Task: estimate the r2SCAN+rVV10 result for a (100) slab of Ti₄Mo (I4/m) (3.6 Å film).
Answer: surface energy 2.6 J/m²

Q: What does PET-OMat-S (machine-learned potential) give for Co2Zn2Ga (P4/mbm)?
A: The lowest optical phonon at the zone centre (negative if imaginary) is 92.71 cm⁻¹.

Q: What does rev-vdW-DF2 give for a neutral Cl vacancy (site 2 of 2) in TcCl3 (C2/m) (32-atom cell)?
A: The density of states within about 0.4 eV of the Fermi level is 0.730 states/eV per atom.

Task: estimate the TPSS result for a (010) slab of Cd₂SeTe (Pmn2₁) (8.9 Å film).
Answer: electron affinity 4.0 eV

Task: estimate the HSE result for arsenic incorporated on the germanium sublattice (site 4 of 4) in Ge₄C (P1̄) (1 in 24).
Answer: substitution energy 0.3 eV

Task: estimate the vdW-DF2 result for the (101) surface of TiAu2 (I4/mmm) (12.7 Å film).
Answer: net magnetic moment 0.2 μB per atom

Q: What does PET-OMAD-S (machine-learned potential) give for CuAgSnS2Se (P21)?
A: The transverse speed of sound in a polycrystal is 1.788 km/s and the elastic Debye temperature is 212.8 K.

Q: What does r²SCAN give for the (001) surface of HfB (Cmcm) (11.2 Å film)?
A: The surface energy is 2.8 J/m².